- ordered Ga₀.₄Sc₀.₆N [C2/m]: r2SCAN0 theoretical electronic band gap 3.27 eV
- Ga₂Li₃Ni₃ [Pmmm]: r2SCAN meta-GGA (remark: without LO-TO splitting) highest Γ-point phonon frequency 493 cm⁻¹
- Bi8Te3 [R-3m], at 4 GPa: BEEF-vdW volume 34.0 Å³/atom
- TiPt2S3Se3 [P3m1], +1.6% biaxial strain in the (0001) plane: HSE06+D3 perpendicular strain ε⊥ along the (0001) normal -2.223 %
- Ti2Cu3Ga [Cmmm]: HSE06 hybrid DFT (remark: doubtful) enthalpy of formation -0.12 eV/atom
- LaZrNbO6 [P-31c]: HSE06 hybrid DFT theoretical electronic band gap 5.47 eV
- MnCuRbTe₂ [I-4m2], +2.4% [001] uniaxial strain, lateral dimensions fixed: r2SCAN meta-GGA magnetization M 1.00 μ_B/atom
- AlSH [P1]: evGW@r2SCAN theoretical electronic band gap 3.96 eV
- Pt₇Fe₂ [Fmmm]: r2SCAN meta-GGA longitudinal acoustic velocity (polycrystalline average) 4.413 km/s, polycrystalline shear wave velocity 2.158 km/s, Debye characteristic temperature from elastic data 294.1 K
- LaFe2Ga [P63/mmc]: DFT (PBEsol) (remark: doubtful) degree of spin polarisation around EF -20.77 %, magnetocrystalline anisotropy energy (positive for an easy axis) 0.238 meV/atom, MAE per unit volume (positive for easy-axis anisotropy) 2.074 MJ/m³
- ordered Li₀.₅Na₀.₅PbCl₃ [R3], ordered R3 structure with 12% unlike-atom pairs: r2SCAN meta-GGA enthalpy of formation -1.61 eV/atom
- MoV₂S₄Se₂ [P3m1]: OFR2 DOS near EF (about ±0.2 eV) 0.284 states/eV per atom, degree of spin polarisation around EF -47.25 %, highest spin moment of any atom 0.911 μ_B
- Tl₄HClBr₂ [P2/m]: vdW-DF-C09 volume 30.6 Å³/atom
- RhV [Cmmm], under uniaxial strain of -0.75% in the [010] direction: revTPSS DOS near EF (about ±0.2 eV) 0.732 states/eV per atom, mean Fermi velocity ⟨vF⟩ 2.790 10⁵ m/s
- Sn2Hg2SeTe3 [P3m1]: r2SCAN+rVV10 volume 37.5 Å³/atom
- P₂O₂Se [I4/mmm]: MS0 volume 12.6 Å³/atom